Calculated properties

ωB97M-V//ωB97X-D3(BJ) run on gas-phase dissociation MoCpMe2 → MoCpMe + CH3 (remark: not checked against measurements; a ground state's spin is unsure) finished: bond dissociation energy D_0 = 2.36 eV
TASK on r²SCAN+rVV10 geometries run on a shorted capacitor of polar (Pca21) Hf0.5Zr0.5O2 (001) between Mo(110) electrodes, 8 cation planes thick, ordered alloy, bcc Mo strained to fit the film, abrupt single-domain model, polarization counted from cubic fluorite, with Ti in place of all the outermost cations at its top interface, polarized away from the top interface (remark: not checked against measurements) finished: out-of-plane E-field in the film (negative if depolarizing) = 1.3 MV/cm
r²SCAN+rVV10 with HSE06 band edges run on 2H-MoSe2 (P6_3/mmc), Ni(i) (remark: a lower state may be missing) finished: zero-phonon line energy E_ZPL for capture of an electron by the defect with charge +1 = 1.18 eV, reorganization energy for electron capture by the q = +1 defect = 0.03 eV, full width at half maximum of the emission band at 300 K for electron capture at charge +1 = 0.10 eV
HSE06+D3(BJ)//r²SCAN+rVV10 run on a 4-atom Al cluster on monolayer WSe2, unreacted with the surface (remark: the same calculation in r2SCAN+rVV10 missed its lab check) finished: energy of the heaped or upright form less the flat-lying form = 0.76 eV
r²SCAN run on Ga2O3 (amorphous), O atom (neighbours Ga at 1.86 Å (which has 4 O), Ga at 2.01 Å (4 O), Ga at 2.05 Å (5 O), Ga at 2.29 Å (4 O); 2.35 Å from the defect) at an O vacancy holding one H (charge 0; as H on metal; the missing O was bonded to 3 Ga; nearest metals Ga at 1.7 Å, Ga at 1.9 Å, Ga at 2.1 Å, Ga at 2.8 Å and Ga at 3.1 Å) (remark: not checked against measurements; a learned potential made the glass; this form is never the stable one in HSE06) finished: ¹⁷O Fermi contact term = -213 MHz, ¹⁷O hyperfine principal value (smallest in magnitude) = -197 MHz, ¹⁷O hyperfine tensor eigenvalue of second-largest magnitude = -198 MHz, ¹⁷O HFC tensor principal value of greatest magnitude = -244 MHz
HSE run on intralayer C interstitial in free-standing monolayer 2H-WS2 (remark: the same atoms are lower as another defect; such values missed their lab check) finished: (2+/0) defect level above the top of the valence band = 0.16 eV, (2+/0) defect level below the bottom of the conduction band = 2.20 eV, ε(+2/0) − E_vac = -5.95 eV
ωB97M-V//ωB97X-D3(BJ) run on gaseous TeCl(NHMe), name: chloro(methylamido)tellurium finished: Te 5p contribution to the orbital from which the electron is removed in vertical ionisation = 84 %, Cl 3p contribution to the orbital from which the electron is removed in vertical ionisation = 13 %, root-mean-square radius of the orbital emptied on vertical ionisation = 1.7 Å
rev-vdW-DF2//r²SCAN+rVV10 run on α-cristobalite SiO2(101) precovered with 4.9 F/nm², with a further 4.9 HF/nm² adsorbed, removal of one surface atom as H2O(g), 1.63 nm² surface cell (remark: not checked against measurements; a rebuilt layer, which a real surface needn't reach; an upper bound) finished: ΔE_removal at the most favorable site found, with any ligands drawn from the surface = 0.28 eV
PBE0-D3(BJ) run on gaseous ZrF(NMe2)3 finished: distance from the central Zr to the ligand F atom = 1.947 Å, distance from the central Zr to the ligand N atom = 2.033 Å, IAO atomic charge at the Zr center = 1.50 e, QTAIM charge on the central Zr = 2.46 e
ωB97M-V/SMD//B3LYP-D4 run on first transition state in the aqueous cleavage of the Si-O bond of Si(OH)2-O in the ring Si(OH)2O(SiH2O)3 (a cluster model of SiO2) by F⁻, 3 further explicit waters, etchant at 1 mol/L, associative path; at this point: Si-F forms finished: Si-O Wiberg bond order (bond to the leaving group) = 0.70, central Si atomic charge (IAO) = 1.91 e, IAO charge on the leaving O = -1.01 e, WBI(Si–F, forming) = 0.22
transition-state theory on optB88-vdW//r²SCAN+rVV10 (no better than guessing on published processes) run on clean Mo(110) vs. a-Si3N4, σ(NH2) = 4.3 nm⁻², σ(NH) = 4.3 nm⁻², initial uptake of bis(ethylbenzene)molybdenum after the inhibitor bis(dimethylamino)dimethylsilane (100 Pa; a layer with a one-molecule gap in each cell wherever it stays), partial pressure of the precursor: 10 Pa (remark: r2SCAN+rVV10 missed its lab check on sticking probabilities; first steps on ideal surfaces, not a film's selectivity; one patch of a glass that a learned potential made; the slab has a lower form; this approach missed its lab check on selectivity; uptake on Mo(110) may be too high; uptake on Si3N4 is rough) finished: log10 of the relative uptake rate on Mo(110) versus Si3N4 at 150 °C = 14.7, log10 of the relative uptake rate on Mo(110) versus Si3N4 at 250 °C = 13.2, log10 of the relative uptake rate on Mo(110) versus Si3N4 at 350 °C = 12.2
B3LYP-D4/C-PCM run on the intermediate in the aqueous cleavage of the Si-Si bond of Si(SiH3)(OH)2-SiH3 (a cluster model of silicon) by H2F3⁻, 3 further explicit waters, etchant at 1 mol/L, associative path; at this point: adduct finished: distance between the central Si and the leaving Si = 2.356 Å, length of the new Si-F bond = 1.819 Å, entering group–reaction centre–leaving group bond angle = 85 degrees
r²SCAN on HSE06 geometries run on InGaZnO4 (P2/m), Mg on Zn's site next to interstitial O, Ga and Zn ordered in rows, charge +1, spin 1/2, about Cs symmetry, nucleus: O with 1 O at 1.33 Å, 1 Mg at 2.12 Å and 1 In at 2.23 Å, part of the defect and with the most spin, mean of 2 alike (remark: in a test radical the isotropic part was over 25% off the all-electron value) finished: a_iso(¹⁷O) = -59.1 MHz, anisotropic ¹⁷O hyperfine coupling constant b (A∥ = a + 2b) = -77.3 MHz
r²SCAN-D4//ωB97X-D3(BJ) run on loss of NH2 from SbH2(NH2) to give SbH2 in the gas phase (remark: not checked against measurements) finished: bond dissociation energy D_0 = 2.36 eV
RPBE on rescaled r²SCAN geometries run on Au (Fm-3m), freestanding (111) thin film (t = 1.19 nm), 5-atomic-layer film with current flowing along [10-1] at 300 K (remark: not checked against measurements) finished: G_ball/W (ΔE_F = -0.2 eV) = 13.6 G₀/nm, G_ball/W (ΔE_F = -0.1 eV) = 13.9 G₀/nm, G_ball/W (ΔE_F = +0.1 eV) = 14.1 G₀/nm, G_ball/W (ΔE_F = +0.2 eV) = 14.1 G₀/nm
RPBE//rev-vdW-DF2 run on splitting of surface-bound H2O into surface-bound OH and H on the ruthenium (0001) surface already carrying 1.9 ethylcyclopentadienyl ligands per square nanometer, surface cell area 1.59 nm² (remark: the reactant is unbound in this method, so this means little) finished: E_TS − E_IS, with the adsorbed reactant as initial state = 0.72 eV
DD-r²SCAN run on hexagonal La2O3 (P-3m1), Zn(La)-V(La) pair, most stable configuration on the diffusion path (remark: the pair may not be bound; a rival form or path lies close; not checked against measurements) finished: lowest principal value of the elastic dipole tensor for q = -4, E_F = E_VBM (positive = expansive) = -1.0 eV, intermediate principal value of the elastic dipole tensor (positive = expansive) for charge state -4, Fermi level at the VBM = 3.6 eV, largest eigenvalue of the defect force-dipole tensor at charge -4, with the Fermi level at the valence band edge (positive when the defect expands the lattice) = 4.3 eV
LAK on r²SCAN geometries run on amorphous In-Ga-Zn oxide (In:Ga:Zn = 2:2:1), O atom (bonded to 2 In and 2 Zn; 3.15 Å from the defect) at interstitial H (charge -1; as H on metal; nearest metals In at 1.9 Å, In at 1.9 Å, Zn at 3.0 Å, Ga at 3.3 Å and In at 3.4 Å) (remark: such values missed their lab check; a learned potential made the glass; usually not the lowest form at this charge) finished: ¹⁷O C_Q = 2.64 MHz
r²SCAN with HSE06 band edges run on zinc-blende AlAs (F-43m), Na(i) (remark: a lower state may be missing) finished: max. stable charge state q = 1 e, lowest stable charge state q = 0.00 e
HSE06 + Boltzmann transport with a constant mean free path run on rock-salt LuBi (Fm-3m), r2SCAN structure (remark: not checked against measurements; without dispersion, so weakly bound layers or chains may lie too far apart) finished: [ρ(B) − ρ(0)]/ρ(0) (orbital, B ⊥ J, mean of three axes, Bλ = 100 T nm) = 1.7 %, [ρ(B) − ρ(0)]/ρ(0) (orbital, B ⊥ J, mean of three axes, Bλ = 1000 T nm) = 98 %, ordinary (orbital) longitudinal magnetoresistance averaged over three axes at a field–mean-free-path product of 100 T nm = 0.095 %, ordinary (orbital) longitudinal magnetoresistance averaged over three axes at a field–mean-free-path product of 1000 T nm = 1.8 %
ωB97M-V//ωB97X-D3(BJ) run on gaseous Sn(OMe), name: methoxotin finished: cation relaxation energy (E_relaxed − E_neutral geometry) = -0.33 eV, anion relaxation energy (E_relaxed − E_neutral geometry) = -0.12 eV
r²SCAN+rVV10 run on polar Pca2₁ ZrO2 containing Sm on 18.8% of cation sites together with compensating O-site vacancies on 4.69% of O sites, zero stress, single Zr26Sm6O61 SQS, single domain, axis 1 ∥ long axis, axis 3 ∥ P (fluorite reference) (remark: the polar phase is strongly distorted) finished: clamped-ion contribution to the piezoelectric constant e33 = 0.39 C/m2, e33 (internal-strain contribution) = -0.32 C/m2, clamped-ion C33 = 412 GPa
r²SCAN+rVV10//rev-vdW-DF2 run on OSiO on Si-terminated NbSi2(10-12) (remark: the same calculation in rev-vdW-DF2 missed its lab check) finished: formation energy E_f with respect to gaseous H2O, SiH4 and H2 = -2.75 eV
r²SCAN+rVV10 run on a 6-atom Mo cluster on Mo(110), lowest heaped or upright form finished: shortest Mo-Mo distance in the cluster = 2.32 Å, shortest bond length to surface Mo = 2.40 Å, Q_Bader of the cluster = -0.36 e, m_s of the cluster (Hirshfeld, net) = 0.0 Bohr magnetons, cluster–support adhesion energy, E_adh (gas-phase cluster fixed in the adsorbed geometry as reference, positive for binding) = 20.41 eV
LAK ΔSCF on r²SCAN geometries run on amorphous multicomponent oxide with In, Ga and Zn cations in a mole ratio of 5:1:6, metal atom (of those within 4 Å) whose 1s level changes most at interstitial H (charge +1) (remark: not checked against measurements; a learned potential made the glass; some sites include a lasting rearrangement of the glass) finished: dispersion (1 s.d.) of indium 3d core-level shifts among the 8 such sites occupied by indium = 0.33 eV, dispersion (1 s.d.) of zinc 2p core-level shifts among the 8 such sites occupied by zinc = 0.35 eV
ωB97M-V/SMD//B3LYP-D4 run on aqueous-phase hydrolytic Si–Br bond scission facilitated by NH3 in the Si(SiH3)3–Br cluster representing a halogen-etched Si surface, 3 extra explicit H2O, [etchant] = 1 M, direct route, no adduct (remark: this method missed its lab check; no saddle was found, so a constrained structure stands in for it) finished: transition-state free energy relative to infinitely separated reactants at 25 °C (Si–O bond forms as Si–Br bond breaks, with H transfer) = 29.7 kJ/mol
r²SCAN+rVV10 run on β-Si3N4(0001) with 6.0 NH2/nm² and 6.0 NH/nm², band of the Si-N stretch of NH2 bonded to Si (mixed with the motion of the slab's own bonds; 3 modes per cell) at the reacting site before the step N-H* + MoCl5 → N-MoCl4* + HCl, cell area 1.5 nm² (remark: not checked against measurements) finished: IR intensity per cell with the field normal to the surface = 63 km/mol
rev-vdW-DF2//r²SCAN+rVV10 run on NH3 adsorbed on bare amorphous HfO2, coverage 0.84 per nm², intact (remark: not checked against measurements; one small patch, and a learned potential made the glass) finished: E_ads (negative for stable adsorption) = -1.72 eV
r²SCAN+rVV10//rev-vdW-DF2 run on adsorbed Al(N(CH3)2) fragment on the mixed Al–Rh-terminated (110) facet of RhAl (remark: the same calculation in rev-vdW-DF2 missed its lab check) finished: formation energy ΔE_f with respect to solid aluminum and gaseous CH4, NH3 and H2 = 0.07 eV
optB88-vdW on rev-vdW-DF2 geometries run on pristine (0001) face of the α polymorph of Al2O3, ordered monolayer of the thiol C6H5F9S (R-SH → RS* + H*, R = 1H,1H,2H,2H-perfluorohexyl, H* on a surface anion), 2.04 × 10¹⁴ molecules/cm², 2 per cell (remark: not checked against measurements) finished: ΔE_rxn per molecule (vs uncoated surface + gas, negative if favourable) = -2.64 eV
ωB97M(2)//PBE0-D3(BJ) run on gaseous ScCl (remark: a ground state's spin is unsure) finished: E_T − E_S = -2.6 kJ/mol
DD-RSH-CAM run on wurtzite BeO, Cu(Be) (remark: this method missed its lab check) finished: lowest stable charge state q = -3 e